Crystal & Symmetry & Method & Result \\
\hline
orthorhombic Sc3Pt4Zn4 & Immm, No. 71 & r²SCAN & ε″ (interband, 3 eV) 12; ε″ (interband, 5 eV) 7.0 \\
Ti5Nb2 & C2/c & r²SCAN & ε″ (interband, 3 eV) 19; ε″ (interband, 5 eV) 8.7 \\
BaPt4Sn2 & I4/mcm & r²SCAN & ε″ (interband, 0.5 eV) 35; ε″ (interband, 0.75 eV) 32; ε″ (interband, 1 eV) 30; ε″ (interband, 1.25 eV) 17; ε″ (interband, 1.5 eV) 13; ε″ (interband, 2 eV) 13 \\
tetragonal CaRh4In8 & I4/mmm, No. 139 & r²SCAN & ε″ (interband, 3 eV) 12; ε″ (interband, 5 eV) 10 \\
MnRu3Ga2 & Cmmm & r²SCAN & ε″ (interband, 3 eV) 22; ε″ (interband, 5 eV) 8.1 \\
hexagonal Ca3Rh & P63/m, No. 176 & r²SCAN & ε″ (interband, 0.5 eV) 56; ε″ (interband, 0.75 eV) 59; ε″ (interband, 1 eV) 35; ε″ (interband, 1.25 eV) 20; ε″ (interband, 1.5 eV) 16; ε″ (interband, 2 eV) 9.7 \\
tetragonal Sc2Ir5B2P & P4/mbm, No. 127 & r²SCAN & ε″ (interband, 0.5 eV) 31; ε″ (interband, 0.75 eV) 26; ε″ (interband, 1 eV) 24; ε″ (interband, 1.25 eV) 16; ε″ (interband, 1.5 eV) 16; ε″ (interband, 2 eV) 19 \\
orthorhombic Mg2Pd3Zn2 & Cmmm, No. 65 & r²SCAN & ε″ (interband, 3 eV) 7.9; ε″ (interband, 5 eV) 5.0 \\
tetragonal SrIrAgGe & P4/nmm, No. 129 & r²SCAN & ε″ (interband, 0.5 eV) 20; ε″ (interband, 0.75 eV) 23; ε″ (interband, 1 eV) 12; ε″ (interband, 1.25 eV) 10; ε″ (interband, 1.5 eV) 16; ε″ (interband, 2 eV) 13 \\
tetragonal Sr2Ir2InSi & P4mm, No. 99 & r²SCAN & ε″ (interband, 3 eV) 9.1; ε″ (interband, 5 eV) 4.6 \\
tetragonal Gd5Ga3 & P4/ncc, No. 130 & r²SCAN & ε″ (interband, 3 eV) 9.7; ε″ (interband, 5 eV) 7.3 \\
Sn4SbTeSe2 & P2/m & r2SCAN+rVV10 & ε″ (interband, 3 eV) 16; ε″ (interband, 5 eV) 3.2 \\